Simulation summary

Q: What does r²SCAN give for interstitial H in ScNi in Pm-3m?
A: The E_bind (single H interstitial) is 0.55 eV, the effective volume of one added hydrogen atom is 2.1 Å3 and the H-induced change in net cell magnetic moment (one atom added) is 0.00 μ_B.

Q: What does PBEsol give for Nb5Ga3 in I4/mcm?
A: The theoretical density is 8.50 g cm⁻³ and the DOS(EF) is 0.59 per eV per atom.

Task: estimate the PBEsol result for HfO2: monoclinic HfO2 with 1 O and 4 H added, in charge state +2, structure 77d4e1.
Answer: energy difference ΔE with respect to the starting configuration 0.10 eV

Task: estimate the r²SCAN result for La2NiIr in Fm-3m.
Answer: theoretical density 9.72 g cm⁻³, E_coh per atom 5.36 eV per atom and DOS(EF) 0.55 per eV per atom

Task: estimate the r2SCAN+rVV10 result for matlockite-type barium fluorobromide.
Answer: theoretical density 5.24 g cm⁻³, formation energy ΔEcp relative to the most competing phases -70 meV/atom and E_coh per atom 5.01 eV per atom
In experiments on it, the density is 4.96 g/cm³ (291 K).

Task: estimate the r²SCAN result for TbTe in Fm-3m (remark: 4f levels left out).
Answer: computed electronic band gap 0.0 eV

Q: What does r2SCAN+D4 give for the (11-2) surface plane of bismuth bromide (BiBr3) in C2/m?
A: The specific surface energy is 0.2 J m-2.

Q: What does PBEsol give for Sb dissolved in Ag at 275°C under +1.5 GPa (remark: positive pressure is hydrostatic tension)?
A: The vacancy-impurity binding energy EB is 0.214 eV, the solute–vacancy exchange barrier is 0.493 eV and the solute-induced relaxation volume is 6.74 Å3.